DFT results

Q: What does r²SCAN give for a (0 1 0)-oriented surface of magnesium vanadium selenide (MgV2Se4) (C2/m) (8.5 Å film)?
A: The work function Φ is 4.74 eV.

Q: What does r²SCAN give for a neutral Cs vacancy defect (next to 4 As and 8 Cs) in cesium arsenide (Cs3As) (P63cm) (24-atom cell)?
A: The average outward breathing displacement of the defect's nearest neighbours is -0.099 Å and the maximum host-atom displacement Δr_max is 0.731 Å.

Task: estimate the r2SCAN+rVV10 result for a freestanding sheet of ZrTeS4 (P2/m) (2 layers).
Answer: cleavage energy E_cl 0.29 J m-2

Task: estimate the PBEsol result for Rh substituting for Zr (8-fold site) in Zr3GeO8 (I-42m) (1 in 6).
Answer: total spin magnetic moment of the cell 1 Bohr magnetons and maximum spin magnetic moment on a single atom 0.491 Bohr magnetons

Task: estimate the HSE06 result for Nb substituting for Si in Cu2HgSiSe4 (Pmn21) (1 in 4) (remark: doubtful).
Answer: calculated widest gap in the density of states around E_F 0.688 eV

Task: estimate the rev-vdW-DF2 result for substitutional Mo on the W site (site 2 of 2) in tantalum tungsten selenide (TaW3Se8) (P-6m2) (1 in 9).
Answer: lattice parameter along the a axis 3.340 Å, c-axis length 26.02 Å, mean distance between the dopant and its 6 nearest neighbours 2.552 Å and change in cell volume per atom -0.046 %

Q: What does HSE06 give for RbKNaSb (F-43m)?
A: The average volume per atom is 34.8 Å^3/atom.

Task: estimate the LDA result for a (11-20)-oriented surface of zirconium titanium arsenide (ZrTiAs2) (P-3m1) (9.2 Å film).
Answer: DOS near E_F (about ±0.2 eV) 0.685 states/eV per atom

Q: What does HSE06+D3(BJ) give for niobium cobalt telluride (NbCoTe2) (P3m1)?
A: The calculated E_g is 0.84 eV.

Task: estimate the r2SCAN+rVV10 result for a neutral Al-on-Pd antisite in Mg-Pd-Al compound Mg3Pd4Al (I4/mmm) (32-atom cell, from the pure elements).
Answer: defect formation enthalpy ΔH_f 1.41 eV

Task: estimate the HSE06 result for a neutral Ag vacancy defect (site 2 of 2) in LiAg2SbS4 (I-4) (32-atom cell) (remark: doubtful: a missing or small moment may come from starting with too little spin, or none).
Answer: calculated widest gap in the density of states around E_F 2.008 eV and calculated highest occupied to lowest unoccupied eigenvalue gap 0.000 eV

Q: What does HSE06 give for V substituting for Ge in GeCu2O4 (C2/c) (1 in 4) (remark: doubtful)?
A: The total spin magnetic moment of the cell is 0.002 Bohr magnetons and the maximum spin magnetic moment on a single atom is 0.715 Bohr magnetons.

Q: What does r²SCAN give for the (11-20) surface of VMo2CrN4 (P-6m2) (5.5 Å film)?
A: The work function Φ is 4.13 eV.

Q: What does PET-OMAD-S (machine-learned potential) give for a neutral Ga vacancy defect in famatinite-type In3GaAs4 (32-atom cell, from the pure elements)?
A: The defect formation enthalpy ΔH_f is 3.02 eV.

Q: What does PBEsol give for a (1 0 0)-oriented surface of Pb4STe3 (C2/m) (7.3 Å film)?
A: The specific surface energy is 0.64 J m-2.

Task: estimate the PBEsol result for substitutional Na on the vanadium site in zircon-type LuVO4 (I41/amd) (1 in 6).
Answer: total spin magnetic moment of the cell 4 Bohr magnetons and maximum spin magnetic moment on a single atom 0.714 Bohr magnetons

Q: What does LDA give for a neutral Sb-on-As antisite (site 3 of 4) in Ga4BAs4Sb (R3m) (40-atom cell, from the pure elements) (remark: doubtful: it includes the strain energy of another functional's geometry)?
A: The defect formation enthalpy ΔH_f is 0.54 eV.

Q: What does PET-OMat-S (machine-learned potential) give for a neutral S-on-Se antisite (site 2 of 6) in NbMo3S2Se6 (Cm) (24-atom cell, from the pure elements) (remark: doubtful: it includes the strain energy of another functional's geometry)?
A: The defect formation enthalpy ΔH_f is -0.37 eV.

Q: What does LC-ωPBE give for ilmenite-type ZnSiO3?
A: The calculated widest gap in the density of states around E_F is 11.87 eV and the calculated highest occupied to lowest unoccupied eigenvalue gap is 11.87 eV.

Task: estimate the PBEsol result for calcium zirconium oxide (Ca2Zr3O8) (C2/m).
Answer: average volume per atom 14.1 Å^3/atom

Task: estimate the PET-OMat-S (machine-learned potential) result for a neutral H interstitial in YAgPd6O8 (Pm-3) (32-atom cell, from the pure elements).
Answer: defect formation enthalpy ΔH_f 0.64 eV

Q: What does PBEsol give for substitutional Sn on the Zr site (site 4 of 4) in Zr4VCN4 (Cm) (1 in 12)?
A: The DOS near E_F (about ±0.4 eV) is 0.385 states/eV per atom.

Q: What does r2SCAN+D3(BJ) give for a neutral N interstitial in Mg9In2Sn (P4/mmm) (24-atom cell)?
A: The DOS near E_F (about ±0.4 eV) is 0.367 states/eV per atom.

Task: estimate the PBEsol result for the Zr-In-Al compound Zr2InAl (I4/mmm).
Answer: bulk elastic modulus 108 GPa